Computed values

- Mo2S2SeTe [P3m1, No. 156]: rVV10 (remark: without LO-TO splitting) highest optical phonon frequency at Γ 418 1/cm
- SnAu3 [I4/mmm, No. 139]: DFT-r2SCAN (remark: without LO-TO splitting) highest optical phonon frequency at Γ 117 1/cm